BaGa(BO3)F2 [P63/m]; r²SCAN; E<sub>f</sub> -3.05 eV atom⁻¹
Zr<sub>3</sub>CoSi<sub>3</sub> [C2/m, monoclinic]; r²SCAN; E<sub>f</sub> -0.92 eV atom⁻¹
Fe<sub>2</sub>RhPd [P4mm, tetragonal]; r²SCAN; E<sub>f</sub> -0.10 eV atom⁻¹
Y<sub>2</sub>Bi<sub>12</sub>InIrO<sub>24</sub> [R-3, rhombohedral]; r²SCAN; E<sub>f</sub> -1.50 eV atom⁻¹
AlWO<sub>4</sub> [P2<sub>1</sub>/c, monoclinic]; r²SCAN+U; E<sub>f</sub> -2.67 eV atom⁻¹
yttrium monosilicide (YSi) [Fm-3m, cubic]; r²SCAN+rVV10; E<sub>f</sub> -0.52 eV atom⁻¹; vs expt.: YSi (Cmcm): formation enthalpy = -135 kJ/mol, or -0.698 eV/atom (298 K)
Ba<sub>3</sub>PtZrSe<sub>2</sub>S<sub>4</sub> [P2<sub>1</sub>/c, monoclinic]; r²SCAN; E<sub>f</sub> -1.89 eV atom⁻¹
SbP<sub>5</sub> [P2/m, monoclinic]; r²SCAN+rVV10; E<sub>f</sub> 0.08 eV atom⁻¹
Mn7Pt2I14 [P-3]; r²SCAN+U+rVV10; E<sub>f</sub> -0.66 eV atom⁻¹
LiBiCuSbS4 [Pmn21]; r²SCAN+D4; E<sub>f</sub> -0.58 eV atom⁻¹
Y<sub>7</sub>Cu<sub>16</sub>WO<sub>32</sub> [P1, triclinic]; r²SCAN+U; E<sub>f</sub> -1.88 eV atom⁻¹
(NH4)3CsSn4F12 [P1]; r²SCAN; E<sub>f</sub> -1.62 eV atom⁻¹
CsAgTe [P-1, triclinic]; r²SCAN+rVV10; E<sub>f</sub> -0.75 eV atom⁻¹
Sr<sub>2</sub>CeZrO<sub>6</sub> [R3, rhombohedral]; r²SCAN; E<sub>f</sub> -3.46 eV atom⁻¹
RaTi<sub>3</sub>Bi<sub>5</sub> [P6/mmm, hexagonal]; r²SCAN+rVV10; E<sub>f</sub> -0.47 eV atom⁻¹
LiIr2Sn2Ge2 [R-3m]; r²SCAN; E<sub>f</sub> -0.24 eV atom⁻¹
CsBaTa<sub>3</sub>Ru<sub>8</sub>In<sub>2</sub>Sn<sub>5</sub> [Pmmm, orthorhombic]; r²SCAN+rVV10; E<sub>f</sub> -0.32 eV atom⁻¹
NaPd<sub>6</sub>Ag [P6<sub>3</sub>/mmc, hexagonal]; r²SCAN; E<sub>f</sub> -0.04 eV atom⁻¹
Pb5Ta4O15 [P-3c1]; r²SCAN; E<sub>f</sub> -2.38 eV atom⁻¹
V<sub>4</sub>Mo<sub>3</sub>Tc [Pmmm, orthorhombic]; r²SCAN; E<sub>f</sub> -0.04 eV atom⁻¹
CuCo<sub>3</sub>Te<sub>6</sub> [P-31m, trigonal]; r²SCAN+rVV10; E<sub>f</sub> -0.13 eV atom⁻¹
Cs<sub>2</sub>AgVSe<sub>2</sub>S<sub>2</sub> [Fdd2, orthorhombic]; r²SCAN; E<sub>f</sub> -1.10 eV atom⁻¹
Zr<sub>2</sub>MoO<sub>6</sub> [P-1, triclinic], treated as non-magnetic; r²SCAN; E<sub>f</sub> -3.05 eV atom⁻¹
KRh4Ga5 [P4/nmm]; r²SCAN+rVV10; E<sub>f</sub> -0.53 eV atom⁻¹